CaMg3F8 in Pm-3m / DFT-HSE06 / mh* (harmonic average over directions): 1.975 mₑ
SrAuBi2, (100)-oriented slab, film thickness ~7 Å, plane indexed on the ordered lattice / DFT-r2SCAN (remark: doubtful) / electronic DOS in a window of about ±0.2 eV centered on the Fermi energy: 0.603 states/eV per atom
AsS2 in P2_1, Co_S center (site 3 of 8), sublattice concentration 1/16 / rVV10 / total spin moment ms of the cell: 1 μ_B / largest local spin magnetic moment μ_spin: 0.931 μ_B
CaCo6As4 in P-6m2, Fe_Co center (11-fold site), sublattice concentration 1/18 / MACE-MPA-0 (machine-learned potential) / substitution energy: 0.04 eV
CaTl3 in Pm-3m / r²SCAN+SOC (remark: doubtful: it includes the strain energy of another functional's geometry) / formation energy from the elements: -0.32 eV/atom
Pt5Cu4 in I4/mmm, (100) surface, 12.1 Å film / r²SCAN+SOC / electronic DOS in a window of about ±0.2 eV centered on the Fermi energy: 0.939 states/eV per atom
keatite (silica) / DFT-HSE06 / a-axis lattice constant: 7.497 Å / lattice constant c: 9.093 Å [observed: a = 7.456, c = 8.604 Å (keatite, tetragonal)]
ordered In0.2Ga0.6Al0.2Sb(0 1 0) surface in Cm, d_slab = 8.8 Å / DFT-PBEsol / VBM depth below vacuum: 4.63 eV
MgInF5 in C2/c, Tl_In center, sublattice concentration 1/4 / r²SCAN+rVV10 / calculated max. energy gap near EF: 4.602 eV / calculated HOMO-LUMO gap: 4.602 eV
SrCo2N2 in I4/mcm / SCAN+rVV10 / calculated HOMO-LUMO gap: 0.000 eV
FePt3Ni4(0 1 0) surface in Immm, d_slab = 3.7 Å / PBEsol+SOC (remark: doubtful: it includes the strain energy of another functional's geometry) / specific surface energy: 2.44 J m-2
SrYCuS3(0 1 0) surface in P2_1/m, d_slab = 7.7 Å / HISS / calculated electronic band gap: 3.21 eV
Co4GaSe8 in F-43m / vdW-DF3-opt1 / electronic DOS in a window of about ±0.4 eV centered on the Fermi energy: 0.619 states/eV per atom
In3AlN3P in P3m1, (11-20) surface, 8.9 Å film / DFT-PBEsol / VBM depth below vacuum: 4.75 eV
Sr2CaInN in P4/mmm, Zr_Sr center, sublattice concentration 1/16 / DFT-r2SCAN (remark: doubtful) / substitution energy: -1.49 eV
Zr8Au(1 0 0) surface in I4/mmm, d_slab = 9.5 Å / DFT-HSE06 / workfunction: 3.41 eV